crystal & system & method & remark & (+1/0) charge transition level above the VBM of amorphous SiO2 [eV] & trap depth below the conduction band of amorphous SiO2, +1/0 transition [eV] & E(0/-1) − EV in terms of the 4H-SiC valence band edge [eV] & 0/-1 ionization level below the CBM of 4H-SiC [eV] & (0/-1) charge transition level above the VBM of amorphous SiO2 [eV] & trap depth below the conduction band of amorphous SiO2, 0/-1 transition [eV] \\
\hline
Si vacancy near the interface of SiO2 on 4H-SiC(11-20) & distance to interface 2: 5.3 Å, within 4H-SiC, site coordination: 4 C & HSE06 & one site in one model; the defect moves or rebonds away from this site; this method missed its lab check & 4.06 & 3.42 & 2.04 & 1.09 & 4.17 & 3.30 \\